Simulation summary

r²SCAN run on Mg3LiAg2 (P4/mmm) finished: electronic density of states near the Fermi level (within about 0.2 eV) = 0.302 states/eV per atom
HSE12s run on hexagonal ZrO (P-62m) finished: electronic density of states near the Fermi level (within about 0.2 eV) = 0.021 states/eV per atom
SCAN run on TiRu2MoN4 (P-3m1) finished: electronic density of states near the Fermi level (within about 0.2 eV) = 0.820 states/eV per atom
DFT-LDA run on MgZrCu (P4/nmm) finished: electronic density of states near the Fermi level (within about 0.2 eV) = 0.475 states/eV per atom